formula  case  method  remark  result
melt-quenched amorphous InGaZnO4 (quench rate 270 K/ps)  O atom (bonded to 1 Ga and 3 Zn; 2.72 Å from the defect) at interstitial H (charge -1; as a hydroxyl; nearest metals Ga at 2.5 Å, Ga at 2.6 Å, Zn at 2.6 Å, Ga at 2.8 Å and Zn at 2.9 Å)  HSE06 on r²SCAN geometries  such values missed their lab check; a learned potential made the glass; it may ionize in a larger cell; metals trap two of the electrons, and in HSE06 such forms are almost never as stable as charge +1  quadrupole coupling C_Q of ¹⁷O 2.68 MHz
gallium zinc oxide (amorphous, 1 Ga per 2 Zn)  O atom (neighbours Ga at 1.81 Å (which has 4 O), Zn at 1.97 Å (4 O), Zn at 2.00 Å (4 O); 2.54 Å from the defect) at interstitial H (charge -1; as H on metal; nearest metals Ga at 1.5 Å, Zn at 2.2 Å, Zn at 2.3 Å, Zn at 2.9 Å and Zn at 3.4 Å)  LAK on r²SCAN geometries  such values missed their lab check; a learned potential made the glass; usually not the lowest form at this charge  quadrupole coupling C_Q of ¹⁷O -3.99 MHz; field-gradient asymmetry η 0.78
a-In–Ga–Zn–O with cation ratio In:Ga:Zn = 1:3:2  O atom (bonded to 2 Ga and 1 Zn at 1.79 to 2.08 Å), sample 1, generated by quenching, no defect introduced  r²SCAN with semicore states  such values missed their lab check; a learned potential made the glass  quadrupole coupling C_Q of ¹⁷O 4.79 MHz